DFT results

| crystal | symmetry | case | functional | result |
|---|---|---|---|---|
| orthorhombic ruthenium tetraphosphide | No. 20 | - | DFT-r2SCAN | net magnetization 0.0 μB per atom |
| orthorhombic Al2B2Mn3 | No. 65 | - | DFT-r2SCAN | ωp,mid/ωp,max (principal values) 0.86; solar absorptance of a flat surface 46 %; daylight transmittance at a film thickness of 200 nm 0.00 %; LSPR quality factor −ε′/ε″ (λ = 555 nm) 0.00; reflectance R at λ = 555 nm 46 %; polarization contrast in reflectance at 555 nm 12 points |
| SrAl2O4 | P21 | - | DFT-r2SCAN | net magnetization 0.0 μB per atom |
| thortveitite-type cadmium pyrovanadate | - | - | DFT-r2SCAN | LTC in the direction of easiest heat flow at 300 K from the phonon Boltzmann equation at the r2SCAN level 2.88 W/mK |
| lacunar spinel GaNb4S8 | - | - | r2SCAN, from the optical spectrum | Drude plasma frequency 1.39 eV |
| orthorhombic RbSb | No. 19 | temperature: 600, carriers: holes, doping: 19 | AMSET, without screening, in r2SCAN with spin-orbit coupling | hole mobility at 600 K (AMSET) 2 cm²/Vs; thermoelectric power from AMSET for 10¹⁹ holes/cm³ at 600 K 465 μV/K; p-type PF_max (AMSET, 600 K) 3.8 μW/(cm K²) |
| monoclinic O7Si2Ti2 | No. 12 | - | r2SCAN+U | maximum on-site magnetic moment 0.73 μB; Js 0.00 T; lowest energy among non-FM spin configurations, referenced to FM -10 meV per magnetic atom |
| Sr2AgIn3 | Cm | - | DFT-r2SCAN | bulk modulus B0 42 GPa |